{"compound": "ordered Cd0.25Zn0.75S0.75Se0.25", "space_group": "#25", "system": "point defect As_{Se}, 1-in-4 replacement", "method": "r2SCAN meta-GGA", "remark": "doubtful", "net spin magnetic moment per cell [μB]": 0.263, "max. atomic spin moment ms [μB]": 0.062}
{"compound": "4H-SnS2", "system": "point defect Au_{Sn}, 1-in-18 replacement", "method": "DFT-LDA", "remark": "doubtful: the moment doesn't fit the electron count, so bands are partly filled on this k-mesh", "net spin magnetic moment per cell [μB]": 0.506, "max. atomic spin moment ms [μB]": 0.100}
{"compound": "zircon GdVO4", "system": "point defect Ti_{Gd}, 1-in-6 replacement", "method": "DFT (PBEsol)", "net spin magnetic moment per cell [μB]": 36, "max. atomic spin moment ms [μB]": 6.876}
{"compound": "Cs2Mn3Te4", "space_group": "Ibam", "system": "neutral Mn vacancy (site 2 of 2), 36-atom cell", "method": "HSE06 hybrid DFT", "remark": "not the ground state", "net spin magnetic moment per cell [μB]": 53, "max. atomic spin moment ms [μB]": 4.497}